DFT results

PBEsol gives Al₂Ba₃Pb₂ (Immm) (in the Ba₃Al₂Sn₂ lattice) a density of states within about 0.2 eV of the Fermi level of 0.385 states/eV per atom.
rSCAN gives ordered Ta₀.₅Nb₀.₅P (Pmm2) ((010) plane strained biaxially by -1.5%) a density of states within about 0.2 eV of the Fermi level of 0.098 states/eV per atom.
r2SCAN+rVV10 gives ReS₂Se₂W (P6̄m2) ((0001) plane strained biaxially by +2.25%) a density of states within about 0.2 eV of the Fermi level of 0.609 states/eV per atom, an energy relative to the unstrained cell of 9.363 meV/atom and a mean in-plane stress, positive in tension of 2.998 GPa.
r2SCAN predicts that Re₇W (Pmmm) (+3% [100] uniaxial strain) has a density of states within about 0.2 eV of the Fermi level of 0.745 states/eV per atom.